DFT (PBEsol) run on A15 Ti3Au, indium substituting for titanium, 1 in every 24 substituted finished: energy of substitution = 0.74 eV
DFT (LDA) run on triclinic TiGeSe6 (space group P-1), vanadium substituting for titanium, 1 in every 4 substituted (remark: doubtful: it includes the strain energy of another functional's geometry) finished: energy of substitution = 1.56 eV
DFT (PBEsol) run on MgHgS2 (space group I-42d), Cl substituting for S, 1 in 16 finished: energy of substitution = 0.09 eV
DFT (LDA) run on rhombohedral Zn3Ga5 (space group R-3m), cadmium substituting for zinc, 1 in every 12 substituted (remark: doubtful: it includes the strain energy of another functional's geometry) finished: energy of substitution = 0.16 eV
DFT (PBEsol) run on perovskite YGaO3, selenium substituting for oxygen (4-fold site), 1 in every 24 substituted (remark: doubtful: the cell isn't fully relaxed) finished: energy of substitution = 5.80 eV
DFT (r2SCAN) run on AgAl6 (space group R-3m), Pb substituting for Ag, 1 in 4 finished: energy of substitution = 1.60 eV
DFT (PBEsol) run on HfNi2Si2 (space group I4/mmm), Cd substituting for Hf, 1 in 5 finished: energy of substitution = 3.59 eV
DFT (PBEsol) run on tetragonal SnGe4 (space group I41/a), gallium substituting for tin, 1 in every 6 substituted finished: energy of substitution = 0.02 eV
r²SCAN+SOC run on tetragonal Y2Ni4GeSb3 (space group P-4m2), arsenic substituting for antimony (4-fold site), 1 in every 12 substituted (remark: doubtful: it includes the strain energy of another functional's geometry) finished: energy of substitution = -0.75 eV
DFT (PBEsol) run on monoclinic Pb4Sn4Se3Te5 (space group Cm), germanium substituting for lead (site 1 of 3), 1 in every 8 substituted finished: energy of substitution = 0.75 eV
DFT (r2SCAN) run on trigonal Sr3NbTi2O9 (space group P-3m1), sulfur substituting for oxygen (next to 2 Ti), 1 in every 27 substituted finished: energy of substitution = 3.91 eV
DFT (r2SCAN) run on Rb2MoO2S2 (space group C2/c), V substituting for Mo, 1 in 4 finished: energy of substitution = 0.16 eV
DFT (PBEsol) run on WSTe (space group F-43m), Cl substituting for S, 1 in 16 finished: energy of substitution = 0.52 eV
mBEEF run on orthorhombic RbCu2VS4 (space group Ama2), cesium substituting for rubidium, 1 in every 4 substituted (remark: doubtful: it includes the strain energy of another functional's geometry) finished: energy of substitution = -0.14 eV
hybrid DFT (HSE06) run on SiN2 (space group Pa-3), Sn substituting for Si, 1 in 16 finished: energy of substitution = 5.13 eV
r²SCAN+rVV10 run on β-GaTe, iron substituting for tellurium, 1 in every 16 substituted (remark: doubtful: it includes the strain energy of another functional's geometry) finished: energy of substitution = 3.90 eV
hybrid DFT (HSE06) run on Sc2ZnO4 (space group Fd-3m), In substituting for Zn, 1 in 4 finished: energy of substitution = 1.90 eV
DFT (PBEsol) run on rhombohedral Ba2Sr2Ca3 (space group R-3m), lanthanum substituting for calcium (next to 3 Ba, 1 Ca and 4 Sr), 1 in every 12 substituted finished: energy of substitution = 0.50 eV
r²SCAN+D3(BJ)-ATM run on cubic KSrRhH6 (space group F-43m), ruthenium substituting for rhodium, 1 in every 8 substituted (remark: doubtful: the run may have ended in a false, metastable or unconverged electronic or spin state) finished: energy of substitution = 2.24 eV
r²SCAN+D3(BJ) run on triclinic In5Ga3P5Sb3 (space group P1), cadmium substituting for gallium (site 2 of 3), 1 in every 6 substituted (remark: doubtful) finished: energy of substitution = 1.02 eV
DFT (r2SCAN) run on Mo2GaC MAX phase, silicon substituting for gallium, 1 in every 8 substituted finished: energy of substitution = 0.04 eV
hybrid DFT (HSE06) run on hexagonal Y2PTe (space group P63/mmc), tantalum substituting for yttrium, 1 in every 16 substituted (remark: doubtful: it includes the strain energy of another functional's geometry) finished: energy of substitution = 3.32 eV
N12 run on trigonal GeBi4Se7 (space group P-3m1), zinc substituting for bismuth (site 2 of 2), 1 in every 12 substituted (remark: doubtful: it includes the strain energy of another functional's geometry) finished: energy of substitution = 0.71 eV
rev-vdW-DF2 run on trigonal Ta2CuS4 (space group P3m1), carbon substituting for sulfur (site 4 of 4), 1 in every 16 substituted finished: energy of substitution = 3.96 eV